| compound | symmetry | system | theory | remark | CBM depth below vacuum [eV] | measured |
|---|---|---|---|---|---|---|
| MgSnI6 | - | sheet | LDA | - | 5.7 | - |
| Cd2ZnS2Se | I-4m2 | (100) surface, 6.1 Å film | LDA | - | 4.4 | - |
| FePTe<sub>3</sub> | C2/m | freestanding sheet, 1-layer-thick film | r2SCAN | - | 4.8 | - |
| GeSi<sub>5</sub> | Imm2 | (100) surface plane, 7.8 Å film with H-terminated surfaces | LDA | - | 3.7 | - |
| LiBiSeTe | Pmn21 | (100) surface, 8.9 Å film | PBEsol | - | 4.3 | - |
| ordered InSe<sub>0.5</sub>S<sub>0.5</sub> | Cm | freestanding sheet, 2-layer stack | HSE06@PBE | doubtful | 4.3 | - |
| PbMgO<sub>2</sub> | P4/nmm | (100) surface plane, t<sub>film</sub> = 8.0 Å | HSE06@PBE | - | 2.9 | - |
| α-gallium oxide | R-3c | (0001) surface plane, t<sub>film</sub> = 6.8 Å | PBE | - | 4.2 | Ga2O3 (C2/m): electron affinity 4 eV |
| fluorite cadmium fluoride | Fm-3m | (111) surface plane, t<sub>film</sub> = 12.7 Å | PBE0@PBE | - | 4.5 | CdF2 (fluorite, Fm-3m): electron affinity 4 eV (single crystal, photoemission yield) |
| AlGaS<sub>3</sub> | C2/m | (001) surface plane, t<sub>film</sub> = 13.8 Å | HSE06@PBE | - | 4.8 | - |
| Na4SnS4 | P-421c | (001) surface, 6.9 Å film | PBE | - | 3.4 | - |
| BiSnSbTe<sub>4</sub> | R3m | freestanding sheet, 1-layer-thick film | rev-vdW-DF2 | - | 4.5 | - |